DFT results

At the HSE06 on r²SCAN geometries level, a Zn atom (bonded to 4 O; 3.53 Å from the defect) at interstitial H (charge -1; as H on metal; nearest metals In at 1.9 Å, In at 2.3 Å, Ga at 3.2 Å, In at 3.2 Å and In at 3.3 Å) in low-density a-InGaZnO4 model with ρ = 5.53 g·cm⁻³ (remark: such values missed their lab check; a learned potential made the glass; usually not the lowest form at this charge) shows a ⁶⁷Zn NMR quadrupolar coupling parameter C_Q of 28.0 MHz.
According to LAK on r²SCAN geometries, a Zn atom (bonded to 4 O; 2.81 Å from the defect) at interstitial H (charge -1; as H on metal; nearest metals Zn at 1.7 Å, Ga at 1.7 Å, Zn at 2.8 Å, Zn at 2.9 Å and Ga at 3.1 Å) in amorphous InGaZnO_x (In/Ga/Zn molar ratio 5/1/3) (remark: such values missed their lab check; a learned potential made the glass; usually not the lowest form at this charge; includes a lasting rearrangement of the glass) has a ⁶⁷Zn NMR quadrupolar coupling parameter C_Q of -29.0 MHz.
At the DFT (r2SCAN) level, a Zn atom (bonded to 3 O; to 4 O without the defect; 1.66 Å from the defect) at an O vacancy (charge 0; the missing O was bonded to 1 In and 3 Zn; nearest metals Zn at 1.7 Å, Zn at 1.8 Å, Zn at 2.1 Å, In at 2.2 Å and Zn at 2.9 Å) in In-Zn-O in the amorphous phase (In:Zn at. ratio 1:5) (remark: such values missed their lab check; a learned potential made the glass; it may ionize in a larger cell) shows a ⁶⁷Zn NMR quadrupolar coupling parameter C_Q of -8.9 MHz and a quadrupolar asymmetry parameter ηQ of 0.64.
At the DFT (r2SCAN) level, a Zn atom (bonded to 4 O; 2.84 Å from the defect) at interstitial H (charge -1; as a hydroxyl; nearest metals Zn at 2.2 Å, Zn at 2.7 Å, In at 2.7 Å, Zn at 2.7 Å and Zn at 2.8 Å) in amorphous In-Ga-Zn oxide (In:Ga:Zn = 1:1:4) (remark: such values missed their lab check; a learned potential made the glass; it may ionize in a larger cell; metals trap two of the electrons, and in HSE06 such forms are almost never as stable as charge +1) shows a ⁶⁷Zn NMR quadrupolar coupling parameter C_Q of -33.3 MHz and a quadrupolar asymmetry parameter ηQ of 0.82.
At the DFT (r2SCAN) level, a Zn atom (bonded to 4 O at 1.88 to 2.11 Å) in Ga-Zn-O in the amorphous phase (Ga:Zn at. ratio 5:1) (defect-free, quenched sample 2) (remark: such values missed their lab check; a learned potential made the glass) shows a ⁶⁷Zn NMR quadrupolar coupling parameter C_Q of 40.3 MHz and a quadrupolar asymmetry parameter ηQ of 0.68.
According to HSE06 on r²SCAN geometries, a Zn atom (bonded to 5 O at 1.92 to 2.37 Å) in amorphous InGaZnO_x (In/Ga/Zn molar ratio 1/2/1) (defect-free, quenched sample 3) (remark: such values missed their lab check; a learned potential made the glass) has a ⁶⁷Zn NMR quadrupolar coupling parameter C_Q of -19.0 MHz.
According to DFT (r2SCAN), a Zn atom (bonded to 4 O; 3.47 Å from the defect) at an O vacancy (charge 0; the missing O was bonded to 1 In, 2 Ga and 1 Zn; nearest metals Ga at 1.6 Å, Ga at 1.7 Å, Zn at 1.8 Å, In at 2.8 Å and Ga at 3.2 Å) in amorphous In-Ga-Zn oxide (In:Ga:Zn = 1:3:6) (remark: such values missed their lab check; a learned potential made the glass) has a ⁶⁷Zn NMR quadrupolar coupling parameter C_Q of 36.7 MHz and a quadrupolar asymmetry parameter ηQ of 0.29.
At the LAK on r²SCAN geometries level, a Zn atom (bonded to 4 O; to 3 O without the defect; 2.40 Å from the defect) at interstitial H (charge -1; as a hydroxyl; nearest metals Zn at 2.4 Å, Zn at 2.4 Å, Zn at 2.6 Å, Zn at 2.6 Å and Zn at 3.3 Å) in Ga-Zn-O in the amorphous phase (Ga:Zn at. ratio 1:5) (remark: such values missed their lab check; a learned potential made the glass; it may ionize in a larger cell; metals trap two of the electrons, and in HSE06 such forms are almost never as stable as charge +1; includes a lasting rearrangement of the glass) shows a ⁶⁷Zn NMR quadrupolar coupling parameter C_Q of 26.5 MHz.
At the r²SCAN with semicore states level, a Zn atom (bonded to 4 O at 1.87 to 2.10 Å) in amorphous In-Ga-Zn oxide (In:Ga:Zn = 1:3:2) (defect-free, quenched sample 4) (remark: such values missed their lab check; a learned potential made the glass) shows a ⁶⁷Zn NMR quadrupolar coupling parameter C_Q of 24.6 MHz.
According to DFT (r2SCAN), a Zn atom (bonded to 4 O; 3.75 Å from the defect) at interstitial H (charge -1; as H on metal; nearest metals Ga at 1.6 Å, Zn at 2.0 Å, In at 2.7 Å, Zn at 3.0 Å and Zn at 3.3 Å) in amorphous InGaZnO_x (In/Ga/Zn molar ratio 4/2/3) (remark: such values missed their lab check; a learned potential made the glass; usually not the lowest form at this charge) has a ⁶⁷Zn NMR quadrupolar coupling parameter C_Q of 22.3 MHz and a quadrupolar asymmetry parameter ηQ of 0.53.
According to DFT (r2SCAN), a Zn atom (bonded to 4 O; 2.59 Å from the defect) at an O vacancy holding two H (charge +2; as one H on metal and a hydroxyl; the missing O was bonded to 2 In and 2 Zn; nearest metals In at 2.0 Å, Zn at 2.5 Å, In at 2.8 Å, Zn at 3.1 Å and Zn at 3.5 Å) in amorphous InGaZnO_x (In/Ga/Zn molar ratio 1/1/2) (remark: such values missed their lab check; a learned potential made the glass) has a ⁶⁷Zn NMR quadrupolar coupling parameter C_Q of -19.0 MHz and a quadrupolar asymmetry parameter ηQ of 0.48.
At the HSE06 on r²SCAN geometries level, a Zn atom (bonded to 5 O at 1.96 to 2.23 Å) in amorphous InGaZnO_x (In/Ga/Zn molar ratio 2/2/1) (defect-free, quenched sample 3) (remark: such values missed their lab check; a learned potential made the glass) shows a ⁶⁷Zn NMR quadrupolar coupling parameter C_Q of -14.0 MHz.
At the r²SCAN with semicore states level, a Zn atom (bonded to 4 O at 1.92 to 2.04 Å) in In-Zn-O in the amorphous phase (In:Zn at. ratio 1:1) (defect-free, quenched sample 1) (remark: such values missed their lab check; a learned potential made the glass) shows a ⁶⁷Zn NMR quadrupolar coupling parameter C_Q of 18.7 MHz.
At the DFT (r2SCAN) level, a Zn atom (bonded to 4 O at 1.94 to 1.99 Å) in amorphous In-Ga-Zn oxide (In:Ga:Zn = 3:1:2) (defect-free, quenched sample 3) (remark: such values missed their lab check; a learned potential made the glass) shows a ⁶⁷Zn NMR quadrupolar coupling parameter C_Q of -8.2 MHz and a quadrupolar asymmetry parameter ηQ of 0.66.
According to LAK on r²SCAN geometries, a Zn atom (bonded to 4 O; 3.40 Å from the defect) at an O vacancy holding two H (charge +2; as one H on metal and a hydroxyl; the missing O was bonded to 3 In; nearest metals In at 2.0 Å, In at 2.3 Å, In at 2.6 Å, In at 2.9 Å and In at 3.3 Å) in amorphous InGaZnO_x (In/Ga/Zn molar ratio 5/1/6) (remark: such values missed their lab check; a learned potential made the glass) has a ⁶⁷Zn NMR quadrupolar coupling parameter C_Q of 24.0 MHz.
At the DFT (r2SCAN) level, a Zn atom (bonded to 5 O; 3.68 Å from the defect) at interstitial H (charge +1; as a hydroxyl; nearest metals Ga at 2.4 Å, Zn at 2.5 Å, Zn at 2.5 Å, Zn at 2.6 Å and Zn at 2.8 Å) in Ga-Zn-O in the amorphous phase (Ga:Zn at. ratio 1:2) (remark: such values missed their lab check; a learned potential made the glass; includes a lasting rearrangement of the glass) shows a ⁶⁷Zn NMR quadrupolar coupling parameter C_Q of -19.1 MHz and a quadrupolar asymmetry parameter ηQ of 0.41.
At the LAK on r²SCAN geometries level, a Zn atom (bonded to 4 O at 1.96 to 2.03 Å) (the higher in coupling of 2 such) in In-Zn-O in the amorphous phase (In:Zn at. ratio 1:3) (defect-free, quenched sample 4) (remark: such values missed their lab check; a learned potential made the glass) shows a ⁶⁷Zn NMR quadrupolar coupling parameter C_Q of 21.7 MHz.
According to HSE06 on r²SCAN geometries, a Zn atom (bonded to 4 O at 1.93 to 2.10 Å) in In-Zn-O in the amorphous phase (In:Zn at. ratio 5:1) (defect-free, quenched sample 2) (remark: such values missed their lab check; a learned potential made the glass; the sign means little, as η is near 1) has a ⁶⁷Zn NMR quadrupolar coupling parameter C_Q of 10.5 MHz.
According to LAK on r²SCAN geometries, a Zn atom (bonded to 4 O; 3.36 Å from the defect) at interstitial H (charge -1; as H on metal; nearest metals In at 1.7 Å, Ga at 2.6 Å, Zn at 2.7 Å, Ga at 2.8 Å and Zn at 3.1 Å) in amorphous In-Ga-Zn oxide (In:Ga:Zn = 2:1:3) (remark: such values missed their lab check; a learned potential made the glass; usually not the lowest form at this charge; includes a lasting rearrangement of the glass; the sign means little, as η is near 1) has a ⁶⁷Zn NMR quadrupolar coupling parameter C_Q of -22.0 MHz.
According to LAK on r²SCAN geometries, a Zn atom (bonded to 4 O; 3.37 Å from the defect) at an O vacancy (charge +2; the missing O was bonded to 2 In and 2 Zn; nearest metals In at 2.2 Å, Zn at 2.3 Å, Zn at 2.4 Å, In at 2.6 Å and Zn at 3.4 Å) in In-Zn-O in the amorphous phase (In:Zn at. ratio 1:2) (remark: such values missed their lab check; a learned potential made the glass; includes a lasting rearrangement of the glass) has a ⁶⁷Zn NMR quadrupolar coupling parameter C_Q of -15.4 MHz.